DFT results

Within HSE06, Cs2Mg2BiSb (P4mm) is found to have a theoretical bandgap of 1.23 eV. SbI3Br2Cl6 (P-1) was studied in r2SCAN+rVV10, where its electron mass 8° off the c-axis equals 1.6 m_e, its m_e* at 11° from the (100) plane normal equals 2.6 m_e and its electron effective mass at 2° from the normal to the ac plane equals 7.4 m_e. ScZrIrCu (F-43m) was studied in r2SCAN, where its average net Bader charge per Sc atom equals 1.59 e, its average net Bader charge per Zr atom equals 1.58 e, its average net Bader charge per Ir atom equals -2.36 e and its average net Bader charge per Cu atom equals -0.82 e. Within r2SCAN, Fe2Ni2PdPt2 (C2/m) is found to have an elastic stiffness constant C44 of 107 GPa, an elastic stiffness constant C55 of 64.1 GPa, an elastic stiffness constant C66 of 82.5 GPa, an elastic stiffness constant C15 of -30.8 GPa, an elastic stiffness constant C25 of -6.7 GPa and an elastic stiffness constant C35 of 14.8 GPa.